Crystal & Symmetry & Functional & Remark & Result \\
\hline
Cd2Hg2SiGeSe8 & C2 & MACE-MPA-0 (machine-learned potential) & - & Voigt–Reuss–Hill shear modulus 14.25 GPa; modulus of elasticity (Hill average) 36.68 GPa; maximum phonon frequency at Γ (simulation cell) 371.8 cm-1; mixing energy relative to CdHgGeSe$_4$ and CdHgSiSe$_4$ in the I-4 structure 0.011 meV/atom; ν$_{VRH}$ 0.287; longitudinal sound speed in the polycrystalline material 2.884 km/s \\
TaNb$_2$Ge$_2$ & P4/mbm, #127 & PET-MAD-S 1.6 (machine-learned potential) & - & Voigt–Reuss–Hill shear modulus 83.41 GPa; modulus of elasticity (Hill average) 214.2 GPa; C$_{11}$ 278.2 GPa; C$_{12}$ 133.8 GPa; C$_{13}$ 113.8 GPa; C$_{33}$ 223.5 GPa \\
Li$_2$SiSe$_3$ & Cmc2$_1$, #36 & PBEsol & - & Voigt–Reuss–Hill shear modulus 11.99 GPa; modulus of elasticity (Hill average) 31.97 GPa; maximum phonon frequency at Γ (simulation cell) 466.3 cm-1; ν$_{VRH}$ 0.334; longitudinal sound speed in the polycrystalline material 3.754 km/s; isotropic aggregate V$_S$ 1.876 km/s \\
MgHgCu$_8$P$_4$ & C2/m, #12 & PET-OMAD-S (machine-learned potential) & - & Voigt–Reuss–Hill shear modulus 26.08 GPa; modulus of elasticity (Hill average) 70.18 GPa; maximum phonon frequency at Γ (simulation cell) 395.6 cm-1; ν$_{VRH}$ 0.346; longitudinal sound speed in the polycrystalline material 3.928 km/s; isotropic aggregate V$_S$ 1.907 km/s \\
Mg$_2$Zn$_5$O$_7$ & Immm, #71 & SevenNet-l3i5 (machine-learned potential) & - & Voigt–Reuss–Hill shear modulus 66.96 GPa; modulus of elasticity (Hill average) 177.1 GPa; ν$_{VRH}$ 0.322 \\
Al$_2$TeS & P4/mmm, #123 & PET-OMat-S (machine-learned potential) & - & Voigt–Reuss–Hill shear modulus 26.46 GPa; modulus of elasticity (Hill average) 68.92 GPa; mixing energy relative to AlTe and AlS in the Fm-3m structure 110.0 meV/atom; ν$_{VRH}$ 0.302; longitudinal sound speed in the polycrystalline material 4.792 km/s; isotropic aggregate V$_S$ 2.551 km/s \\
MnAgIn2S4 & I-42m & MACE-MPA-0 (machine-learned potential) & - & Voigt–Reuss–Hill shear modulus 12.32 GPa; modulus of elasticity (Hill average) 33.99 GPa; C$_{11}$ 59.02 GPa; C$_{12}$ 39.11 GPa; C$_{13}$ 40.77 GPa; C$_{33}$ 64.92 GPa \\
Mn$_9$Si$_2$Ge & P-3m1, #164 & PET-OMat-S (machine-learned potential) & - & Voigt–Reuss–Hill shear modulus 68.38 GPa; modulus of elasticity (Hill average) 174.6 GPa; maximum phonon frequency at Γ (simulation cell) 357.7 cm-1; mixing energy relative to Mn$_3$Ge and Mn$_3$Si in the Pm-3m structure 4.582 meV/atom; ν$_{VRH}$ 0.277; longitudinal sound speed in the polycrystalline material 5.531 km/s \\
Ge$_3$As$_2$P & C2/m, #12 & PET-OMat-S+D3(BJ) (machine-learned potential) & doubtful: it relaxed to a cell whose proportions differ from the given one's by over 8% & Voigt–Reuss–Hill shear modulus 33.78 GPa; modulus of elasticity (Hill average) 79.76 GPa; ν$_{VRH}$ 0.181 \\
Cu$_3$SbS$_4$ & P-43m, #215 & PET-OMAD-S (machine-learned potential) & - & Voigt–Reuss–Hill shear modulus 21.10 GPa; modulus of elasticity (Hill average) 57.97 GPa; C$_{11}$ 93.26 GPa; C$_{12}$ 68.12 GPa; C$_{44}$ 29.86 GPa; ν$_{VRH}$ 0.374 \\
ScIn$_5$Sb$_2$Te$_4$ & P1, #1 & SevenNet-l3i5 (machine-learned potential) & - & Voigt–Reuss–Hill shear modulus 14.33 GPa; modulus of elasticity (Hill average) 37.82 GPa; maximum phonon frequency at Γ (simulation cell) 179.0 cm-1; mixing energy relative to Sc$_3$SbTe$_2$ and In$_3$SbTe$_2$ in the C2/c structure -3.315 meV/atom; ν$_{VRH}$ 0.319; longitudinal sound speed in the polycrystalline material 2.918 km/s \\
Co$_2$AgCu & R-3m, #166 & EAM (force field) & - & Voigt–Reuss–Hill shear modulus 44.14 GPa; modulus of elasticity (Hill average) 119.9 GPa; C$_{11}$ 215.4 GPa; C$_{12}$ 109.8 GPa; C$_{13}$ 95.65 GPa; C$_{33}$ 231.9 GPa \\
Ba$_2$TiRuO$_6$ & Fm-3m, #225 & SevenNet-0 (machine-learned potential) & - & Voigt–Reuss–Hill shear modulus 72.53 GPa; modulus of elasticity (Hill average) 187.6 GPa; C$_{11}$ 234.7 GPa; C$_{12}$ 109.9 GPa; C$_{44}$ 80.17 GPa; maximum phonon frequency at Γ (simulation cell) 670.6 cm-1 \\
SbAlO$_3$ & R3m, #160 & HSE06 & - & Voigt–Reuss–Hill shear modulus 50.90 GPa; modulus of elasticity (Hill average) 132.7 GPa; C$_{11}$ 276.9 GPa; C$_{12}$ 97.39 GPa; C$_{13}$ 15.73 GPa; C$_{33}$ 223.6 GPa \\
Ti$_4$In$_5$AgAl$_6$ & Fmmm, #69 & MACE-MPA-0 (machine-learned potential) & - & Voigt–Reuss–Hill shear modulus 45.51 GPa; modulus of elasticity (Hill average) 115.7 GPa; maximum phonon frequency at Γ (simulation cell) 282.7 cm-1; mixing energy relative to Ti$_2$Ag$_3$Al$_3$ and Ti$_2$In$_3$Al$_3$ in the Pmmm structure -27.21 meV/atom; ν$_{VRH}$ 0.271; longitudinal sound speed in the polycrystalline material 4.904 km/s \\
ZrSiS$_4$ & P2/m, #10 & rVV10 & - & Voigt–Reuss–Hill shear modulus 21.38 GPa; modulus of elasticity (Hill average) 54.36 GPa; mixing energy relative to SiS$_2$ and ZrS$_2$ in the P-3m1 structure 130.1 meV/atom; ν$_{VRH}$ 0.271 \\
Ba$_3$Zn$_2$P$_4$ & C2/m, #12 & PET-OMAD-S (machine-learned potential) & - & Voigt–Reuss–Hill shear modulus 29.61 GPa; modulus of elasticity (Hill average) 73.02 GPa; ν$_{VRH}$ 0.233; longitudinal sound speed in the polycrystalline material 4.157 km/s; isotropic aggregate V$_S$ 2.453 km/s; Debye temperature (elastic) 276.7 K \\
Lu$_8$CNO$_6$ & Fm-3m, #225 & MACE-MPA-0 (machine-learned potential) & - & Voigt–Reuss–Hill shear modulus 74.00 GPa; modulus of elasticity (Hill average) 191.2 GPa; maximum phonon frequency at Γ (simulation cell) 483.2 cm-1; mixing energy relative to Lu$_4$NO$_3$ and Lu$_4$CO$_3$ in the Pm-3m structure -10.23 meV/atom; ν$_{VRH}$ 0.292; longitudinal sound speed in the polycrystalline material 4.591 km/s \\
Pt$_3$Te$_8$ & R-3, #148 & MACE-MPA-0 (machine-learned potential) & - & Voigt–Reuss–Hill shear modulus 24.17 GPa; modulus of elasticity (Hill average) 61.30 GPa; C$_{11}$ 70.16 GPa; C$_{12}$ 29.30 GPa; C$_{13}$ 31.66 GPa; C$_{33}$ 70.63 GPa \\
FrRbK2Br3Cl & Pm & r2SCAN & - & Voigt–Reuss–Hill shear modulus 7.24 GPa; modulus of elasticity (Hill average) 18.65 GPa; mixing energy relative to FrRbK$_2$Cl$_4$ and FrRbK$_2$Br$_4$ in the P2/m structure 1.394 meV/atom; ν$_{VRH}$ 0.289; longitudinal sound speed in the polycrystalline material 2.657 km/s; isotropic aggregate V$_S$ 1.448 km/s \\
Ag$_4$AlGa$_3$Te$_8$ & P1, #1 & PET-OMat-S (machine-learned potential) & - & Voigt–Reuss–Hill shear modulus 14.06 GPa; modulus of elasticity (Hill average) 36.77 GPa; maximum phonon frequency at Γ (simulation cell) 315.7 cm-1; mixing energy relative to AgGaTe$_2$ and AgAlTe$_2$ in the P21/c structure -0.128 meV/atom; ν$_{VRH}$ 0.308; longitudinal sound speed in the polycrystalline material 2.997 km/s \\
MgTl2SiTe4 & I-42m & PET-OMAD-S (machine-learned potential) & - & Voigt–Reuss–Hill shear modulus 11.37 GPa; modulus of elasticity (Hill average) 29.21 GPa; C$_{11}$ 33.69 GPa; C$_{12}$ 12.88 GPa; C$_{13}$ 16.05 GPa; C$_{33}$ 51.60 GPa \\
Sm6O6TeS2 & P-31m & SevenNet-0 (machine-learned potential) & - & Voigt–Reuss–Hill shear modulus 46.90 GPa; modulus of elasticity (Hill average) 121.1 GPa; maximum phonon frequency at Γ (simulation cell) 432.5 cm-1; ν$_{VRH}$ 0.291; longitudinal sound speed in the polycrystalline material 4.777 km/s; isotropic aggregate V$_S$ 2.593 km/s \\
RbCrSe$_2$ & R3m, #160 & HSE06 & - & Voigt–Reuss–Hill shear modulus 29.08 GPa; modulus of elasticity (Hill average) 72.24 GPa; C$_{11}$ 88.75 GPa; C$_{12}$ 27.38 GPa; C$_{13}$ 23.79 GPa; C$_{33}$ 92.85 GPa \\
Zr3Sc3Sn2 & Fmmm & PET-MAD-S 1.6 (machine-learned potential) & - & Voigt–Reuss–Hill shear modulus 35.67 GPa; modulus of elasticity (Hill average) 92.58 GPa; maximum phonon frequency at Γ (simulation cell) 246.1 cm-1; mixing energy relative to Sc$_3$Sn and Zr$_3$Sn in the Pm-3m structure 23.54 meV/atom; ν$_{VRH}$ 0.298; longitudinal sound speed in the polycrystalline material 4.540 km/s \\
SrLaGa$_2$ & P2$_1$/m, #11 & MACE-MPA-0 (machine-learned potential) & - & Voigt–Reuss–Hill shear modulus 17.63 GPa; modulus of elasticity (Hill average) 44.92 GPa; ν$_{VRH}$ 0.274; longitudinal sound speed in the polycrystalline material 3.337 km/s; isotropic aggregate V$_S$ 1.861 km/s; Debye temperature (elastic) 198.9 K \\
Pb$_4$SnSe$_5$ & C2/m, #12 & PBEsol & - & Voigt–Reuss–Hill shear modulus 30.10 GPa; modulus of elasticity (Hill average) 76.11 GPa; ν$_{VRH}$ 0.264; longitudinal sound speed in the polycrystalline material 3.433 km/s; isotropic aggregate V$_S$ 1.943 km/s; Debye temperature (elastic) 211.9 K \\
CdHg$_2$ZnS$_4$ & I-42m, #121 & SevenNet-0 (machine-learned potential) & - & Voigt–Reuss–Hill shear modulus 16.40 GPa; modulus of elasticity (Hill average) 44.63 GPa; C$_{11}$ 65.58 GPa; C$_{12}$ 47.53 GPa; C$_{13}$ 47.21 GPa; C$_{33}$ 65.75 GPa \\
CuPt7Au & Imm2 & EAM (force field) & - & Voigt–Reuss–Hill shear modulus 61.81 GPa; modulus of elasticity (Hill average) 171.8 GPa; maximum phonon frequency at Γ (simulation cell) 186.2 cm-1; mixing energy relative to Pt$_8$Au and Cu$_8$Au in the Immm structure -66.17 meV/atom; ν$_{VRH}$ 0.390; longitudinal sound speed in the polycrystalline material 4.112 km/s \\
K$_2$TlBr$_3$ & Immm, #71 & MACE-MPA-0 (machine-learned potential) & - & Voigt–Reuss–Hill shear modulus 5.90 GPa; modulus of elasticity (Hill average) 15.61 GPa; ν$_{VRH}$ 0.322; longitudinal sound speed in the polycrystalline material 2.437 km/s; isotropic aggregate V$_S$ 1.248 km/s; Debye temperature (elastic) 123.6 K \\
ScMnGe & P4/nmm, #129 & PET-OMat-S (machine-learned potential) & - & Voigt–Reuss–Hill shear modulus 55.06 GPa; modulus of elasticity (Hill average) 140.0 GPa; C$_{11}$ 147.5 GPa; C$_{12}$ 97.64 GPa; C$_{13}$ 62.64 GPa; C$_{33}$ 179.3 GPa \\
InGa$_3$P$_2$Sb$_2$ & C2, #5 & PET-OMAD-S (machine-learned potential) & - & Voigt–Reuss–Hill shear modulus 31.52 GPa; modulus of elasticity (Hill average) 80.31 GPa; ν$_{VRH}$ 0.274; Vickers hardness (empirical model) 4.759 GPa; longitudinal sound speed in the polycrystalline material 4.415 km/s; isotropic aggregate V$_S$ 2.463 km/s \\